Simulation summary

An O atom (bonded to 1 In, 1 Ga and 1 Zn at 1.87 to 2.10 Å) in amorphous InGaZnO4 (defect-free, quenched sample 4) was studied in HSE06 on r2SCAN geometries (remark: such values missed their lab check; a learned potential made the glass), where its ¹⁷O C_Q equals 4.57 MHz.
A surface O atom (bonded to H and 2 Zr; 0.1 Å above the adsorbate-free surface's top heavy atom) beside reacted acetylacetone (enol) (split into C5H7O2 (on Zr) and H (on O)) on clean (-111) face of ZrO2 in the monoclinic phase (adsorption density 0.75 nm⁻²) was studied in PBEsol ΔSCF on r2SCAN+rVV10 geometries (remark: its lab check passed, but had no case like this; other products may be lower), where its oxygen 1s ionisation energy referred to the adsorbate-free surface's vacuum level after calibration against a single measured line equals 536.67 eV and its oxygen 1s core-electron binding energy shift (ΔCEBE) from the same level in the substrate equals 1.33 eV.
Within r2SCAN ΔSCF on r2SCAN+rVV10 geometries, a Cl atom (no bond to the surface; accepting 2 H bonds from O) of reacted Si(nPr)Cl3 (split into C3H7Cl2Si (on O) and Cl (with no bond to the surface)) on amorphous Al2O3 with 7.2 OH per nm² (coverage 0.90 per nm²) (remark: not checked against measurements; one small patch, and a learned potential made the glass; the surface is metastable, as it has a lower form; other products may be lower) is found to have a core-level Cl 2p3/2 binding-energy shift (relative to Cl bonded to Si in gaseous Si(nPr)Cl3) of -3.22 eV, an initial-state part of the Cl 2p3/2 shift (relative to Cl bonded to Si in gaseous Si(nPr)Cl3) of -2.20 eV and a final-state (screening) part of the Cl 2p3/2 shift (relative to Cl bonded to Si in gaseous Si(nPr)Cl3) of -1.02 eV.
The reaction O-[C4H12NSi]* + Ru(EtCp)(NC4H4) → O-Ru(NC4H4)* + [C4H12NSi]EtCp (Ru(EtCp)(NC4H4) = (ethylcyclopentadienyl)(pyrrolyl)ruthenium) at a full inhibitor layer of bis(dimethylamino)dimethylsilane (bound by SiMe2(NMe2)2 + H* → SiC4H12N* + C2H7N; 2.1 per nm²), less one molecule per cell, on amorphous SiO2 surface bearing 4.1 OH groups per nm² (in-plane cell area 1.45 nm², pressure of the gas 10 Pa) was studied in transition-state theory on HSE06-D3(BJ)//r2SCAN+rVV10 (remark: not checked against measurements; from a constrained structure, not a true saddle; one patch of a glass that a learned potential made; the reference layer relaxed to a lower form; the slab has a lower form; with estimated vibrations), where its log10 of the first-order rate constant for reaction of the adsorbed species, in s⁻¹, at 250 °C equals -38.9.
wurtzite AlN alloyed with Lu at 16.7% of the cation sites ((0001) layer biaxially strained by +2%, one Al40Lu8N48 quasirandom cell, no configurational averaging) was studied in DFT (r2SCAN) (remark: the same calculation in r2SCAN+rVV10 missed its lab check), where its piezoelectric coupling coefficient kt^2 equals 16.8 %.
The reaction HfCl4 → HfCl3* + Cl* at a full inhibitor layer of 1,3-dimethylimidazol-2-ylidene (bound by IMe → C5H7N2* + ½ H2; 3.4 per nm²), less one molecule per cell, on clean W(110) (1.48 nm² surface unit cell) was studied in r2SCAN+rVV10 (remark: not checked against measurements), where its TS energy relative to separated reactants equals -2.47 eV, its ETS(inhibited) − ETS(uninhibited), each at its best site equals 0.55 eV and its E(adsorbed products) − E(separated reactants) equals -2.63 eV.
CH3C(C)CC(CH)CH2 adsorbed on the Ru (10-15) facet was studied in rev-vdW-DF2, where its net charge of the adsorbed species by Bader analysis equals -1.27 e, its Δφ on adsorption at 1.35 nm² per adsorbate equals -0.44 eV and its highest-frequency harmonic mode of the adsorbate equals 3048 cm-1.
A Ge dopant on a N site in β-silicon nitride (N sublattice position coordinated by 3 Si atoms, mean separation 1.74 Å, total spin magnetization 0 μB (charge state +3), 1 μB (charge state +2), metastable state of the +2 defect) was studied in DFT (r2SCAN) (remark: it has rearranged away from the named sites; one charge is never the lowest (negative U); such values missed their lab check), where its E_rel (q = +3, from the q = +2 geometry) equals 0.95 eV, its SHR in charge state +3, from the geometry of charge state +2 equals 39, its energy of the effective phonon mode at charge +3, 1D configuration coordinate for the +3/+2 transition equals 20 meV, its E_rel (q = +2, from the q = +3 geometry) equals 1.16 eV, its SHR in charge state +2, from the geometry of charge state +3 equals 38 and its energy of the effective phonon mode at charge +2, 1D configuration coordinate for the +3/+2 transition equals 26 meV.
Within r2SCAN+rVV10, a free-standing (111) film of 5 cation layers cut from rhombohedral (R3) HfO2 (indexed on a 5.1 × 5.1 × 5.1 Å cell, with 1 × (F⁻ added on the positive face and O replaced by F on the negative face) per 44 Å² cell) (remark: not checked against measurements; it may have no barrier to the lower form; only metastable; the k-mesh can miss a band edge) is found to have an electron affinity (EA) based on the bulk conduction band edge, on the face with positive polarisation charge of 3.35 eV and an electron affinity (EA) based on the bulk conduction band edge, on the face with negative polarisation charge of 2.80 eV.
ZrO2:Ce (Pca2₁, Ce on 6.25% of cation sites) ((111) layer biaxially strained by -1%, one Zr30Ce2O64 quasirandom cell, no configurational averaging) was studied in DFT-PBEsol (remark: not checked against measurements), where its computed electronic band gap (counting any defect levels) equals 2.12 eV.
Within transition-state theory on optB88-vdW//r2SCAN+rVV10, the reaction Hf(NMe2)4 → C8H23HfN4* + H* (by C-H scission; Hf(NMe2)4 = tetrakis(dimethylamido)hafnium) at a full inhibitor layer of pyridine (bound by pyridine → C5H4N* + ½ H2; 4.7 per nm²), less one molecule per cell, on clean Cu(111) (in-plane cell area 1.48 nm², pressure of the gas 10 Pa) (remark: not checked against measurements; a product has no bond to the surface, and might desorb; from a constrained structure, not a true saddle; with estimated vibrations) is found to have a log10 of the reverse rate constant in s⁻¹ at 250 °C of 11.7.
the product complex of the gas-phase protolysis CoCp(CO)2 + HI → CoI(CO)2 + CpH (singlet spin state) was studied in ωB97X-D3(BJ), where its d(H–C) for the bond formed by the reaction equals 1.10 Å and its Mayer bond order of the new H–C bond made by the reaction equals 0.94.
Within DFT-PBEsol, Nd-substituted AlN in the rocksalt structure (Nd cation-site fraction 8.33%) (cell and ions relaxed to zero stress, single Al44Nd4N48 SQS cell) (remark: the same calculation in HSE06 missed its lab check; 4f levels left out) is found to have a computed electronic band gap (counting any defect levels) of 2.39 eV.
Within r2SCAN+rVV10, Ca and Si co-doped wurtzite GaN (8.33% and 8.33% of cation sites, respectively) ((0001) layer biaxially strained by +2%, one Ga40Ca4Si4N48 quasirandom cell, no configurational averaging) (remark: not checked against measurements) is found to have a static dielectric constant perpendicular to c at fixed strain of 10.89 and a static relative permittivity εr along c at constant strain of 11.22.
the gas-phase dissociative electron attachment e⁻ + Ti(NMe2)(OH)3 → Ti(OH)3 + NMe2⁻ was studied in B2GP-PLYP-D3(BJ)//ωB97X-D3(BJ) (remark: not checked against measurements), where its reaction threshold energy from thermochemistry at 0 K equals 2.68 eV.
a 6-layer stack of InSe in AbbA BccB AbbA BccB AbbA BccB stacking (stacking written from the bottom layer up, anion sites capitalized) was studied in rev-vdW-DF2 with spin-orbit coupling (remark: not checked against measurements), where its mean electrostatic potential at the atomic positions in layer 2 referenced to that in layer 1 (bottom layer counted first) equals 11.6 mV, its mean electrostatic potential at the atomic positions in layer 3 referenced to that in layer 2 (bottom layer counted first) equals 16.4 mV, its mean electrostatic potential at the atomic positions in layer 4 referenced to that in layer 3 (bottom layer counted first) equals -11.1 mV, its mean electrostatic potential at the atomic positions in layer 5 referenced to that in layer 4 (bottom layer counted first) equals 8.4 mV and its mean electrostatic potential at the atomic positions in layer 6 referenced to that in layer 5 (bottom layer counted first) equals -32.2 mV.
Within B2GP-PLYP-D3(BJ)//ωB97X-D3(BJ), the gas-phase ion-pair formation e⁻ + MoF5(NHtBu) → MoF4(NHtBu)⁺ + F⁻ + e⁻ (remark: not checked against measurements) is found to have a reaction threshold energy from thermochemistry at 0 K of 8.53 eV.
An O atom (bonded to 3 Ga and 1 Zn; to 2 Ga and 1 Zn without the defect; 3.27 Å from the defect) at an O vacancy holding one H (charge -1; as H on metal; the missing O was bonded to 3 Ga; nearest metals In at 1.6 Å, Zn at 1.7 Å, In at 2.6 Å, Ga at 2.7 Å and Zn at 3.9 Å) in a-InGaZnO (In:Ga:Zn = 1:2:1) was studied in HSE06 on r2SCAN geometries (remark: such values missed their lab check; a learned potential made the glass; metals trap two of the electrons, and in HSE06 such forms are almost never as stable as charge +1), where its ¹⁷O C_Q equals 2.70 MHz.
Within PBEsol on r2SCAN+rVV10 geometries, perovskite SrTiO3 with 3 Sn for Ti in 8 formula units (one quasi-random cell, stress-free, space group P1, pseudocubic axes a ≤ b ≤ c) (remark: not checked against measurements) is found to have a mean Z*aa(Sr) of 2.51 e, a mean strontium dynamical effective charge along the b axis of 2.51 e, a mean strontium Born dynamical charge along c of 2.60 e, a mean Z*aa(Sn) of 4.52 e, a mean tin dynamical effective charge along the b axis of 4.52 e and a mean tin Born dynamical charge along c of 5.16 e.
the sublimation Ga2(C7H8NO)2(Me)4(s) → Ga2(C7H8NO)2(Me)4(g) (C7H8NO has SMILES CC([O-])c1ccccn1) (molecular crystal, space group P2/c, 2 formula units per primitive cell) was studied in PBE0-D4//rev-vdW-DF2 (remark: the same calculation in rev-vdW-DF2 missed its lab check on differences between like compounds), where its sublimation energy excluding zero-point and thermal contributions equals 146.3 kJ mol⁻¹, its sublimation enthalpy at 298 K, estimated as the static lattice energy magnitude minus 2RT equals 141.4 kJ mol⁻¹ and its D4 London dispersion contribution to the sublimation energy (no vibrations) equals 159.8 kJ mol⁻¹.
SiClF3* dissociation to SiF3* + Cl* over the Ru/Si-terminated CsCl-type RuSi(110) slab was studied in harmonic transition-state theory on optB88-vdW//rev-vdW-DF2 (remark: the same calculation in rev-vdW-DF2 missed its lab check on barriers), where its base-10 logarithm of the forward reaction rate constant in s⁻¹ at 200 °C equals 5.3, its base-10 logarithm of the forward reaction rate constant in s⁻¹ at 300 °C equals 6.5, its base-10 logarithm of the forward reaction rate constant in s⁻¹ at 400 °C equals 7.3, its base-10 logarithm of the per-site reverse rate constant in s⁻¹ at 300 °C and unit coverages equals 0.9 and its log₁₀ of the surface reaction probability per collision from the gas phase at 300 °C equals -6.5.
Within r2SCAN+rVV10, the reaction Ni* + F* + SiCl4(g) → NiCl* + SiFCl3(g) at a top Ni atom (originally bonded to 5 F) on NiF2(110) (1.20 nm² cell) (remark: not checked against measurements; a state may be metastable) is found to have a reaction energy ΔE for taking up the ligand of -0.54 eV.
gaseous HfBr3 (name: hafnium tribromide) was studied in binary-encounter-Bethe (BEB) theory on Hartree-Fock orbitals with an ωB97M-V threshold (remark: not checked against measurements; Hartree-Fock's electronic state may differ from DFT's), where its Maxwell-averaged electron ionisation rate coefficient ⟨σv⟩ at Te = 2 eV equals 5.6e-16 m³/s, its Maxwell-averaged electron ionisation rate coefficient ⟨σv⟩ at Te = 3 eV equals 4.3e-15 m³/s, its Maxwell-averaged electron ionisation rate coefficient ⟨σv⟩ at Te = 5 eV equals 2.6e-14 m³/s and its Maxwell-averaged electron ionisation rate coefficient ⟨σv⟩ at Te = 10 eV equals 1.3e-13 m³/s.
A Zn atom (bonded to 5 O at 1.93 to 2.47 Å) in amorphous In-Ga-Zn oxide (In:Ga:Zn = 1:3:2) (defect-free, quenched sample 3) was studied in r2SCAN with semicore states (remark: such values missed their lab check; a learned potential made the glass), where its ⁶⁷Zn quadrupolar coupling constant C_Q equals 22.6 MHz.
An O atom (bonded to 1 In and 3 Zn; 2.74 Å from the defect) at interstitial H (charge -1; as a hydroxyl; nearest metals Zn at 2.4 Å, Zn at 2.5 Å, Zn at 2.5 Å, Ga at 2.7 Å and In at 2.8 Å) in a-InGaZnO (In:Ga:Zn = 5:1:6) was studied in LAK on r2SCAN geometries (remark: such values missed their lab check; a learned potential made the glass; it may ionize in a larger cell; metals trap two of the electrons, and in HSE06 such forms are almost never as stable as charge +1; includes a lasting rearrangement of the glass), where its ¹⁷O C_Q equals -2.13 MHz.
Within r2SCAN-D4//ωB97X-D3(BJ), the gas-phase dissociative ionization e⁻ + SiMe2(nBu) → SiMe(nBu) + CH3⁺ + 2 e⁻ (remark: not checked against measurements) is found to have a reaction threshold energy from thermochemistry at 0 K of 12.96 eV.
Rh(acac)(CO)2 adsorbed on Rh(111) precovered with 10.2 Si per nm² (1.57 nm² cell, acac: acetylacetonate) was studied in optB88-vdW//rev-vdW-DF2 (remark: the same calculation in rev-vdW-DF2 missed its lab check on clean surfaces), where its surface binding energy of the adsorbate, Eb (negative if bound) equals -3.03 eV.
The ligand transfer F* + HCl → Cl* + HF, which hands Cl to the added Al atom (originally bonded to 5 F) on α-AlF3(01-12) carrying one AlF3 adspecies (surface unit cell of 1.92 nm²) was studied in ωB97M-V//r2SCAN+rVV10 (remark: not checked against measurements), where its adsorption energy before reaction (negative if bound) equals -0.91 eV, its E_rxn, isolated reactants to isolated products equals 0.29 eV, its final-state energy before desorption, relative to the separated reactants equals 0.07 eV and its desorption energy of the product molecule equals 0.22 eV.
Within PBEsol on r2SCAN geometries, 1/3[-12-10](10-11) slip in magnesium in P63/mmc (remark: not checked against measurements) is found to have an unstable stacking-fault energy, relaxed only along the normal of 333 mJ/m².
Within PBEsol on HSE06 geometries, the model's only O atom bonded to four Zn in the amorphous InGaZnO4 in a stack of amorphous InGaZnO4 capped with amorphous HfO2 (remark: atoms' shifts narrowly missed their lab check; one small model of the interface) is found to have an O 1s initial-state CLS with respect to the average line position in the a-InGaZnO4 interior of -0.53 eV.
Within RPBE//rev-vdW-DF2, CH3C(CH)N* → CH3CN* + CH* on Ni(111) is found to have an ETS − EIS, with the adsorbed reactant as initial state of 0.94 eV.
A pair made of a N dopant on a S site and a P dopant on a S site in 2H-molybdenum disulfide in P63/mmc (2H polytype, at the measured lattice, charge 0, atom: P with 1 N at 2.02 Å and 3 Mo at 2.42 Å, part of the defect) was studied in HSE06 ΔSCF on r2SCAN geometries (remark: such values missed their lab check, which had only other elements), where its P 2p XPS chemical shift vs. P on the S site (q = -1) equals 1.79 eV.